1. BiCmO$_{2}$Cl$_{2}$ (space group P4mm, tetragonal): DFT-r2SCAN mean electron effective mass 0.34 m_e
2. radium cerium copper sulfide (RaCeCuS$_{3}$) (space group Cmcm, orthorhombic): r2SCAN+rVV10 mean electron effective mass 0.64 m_e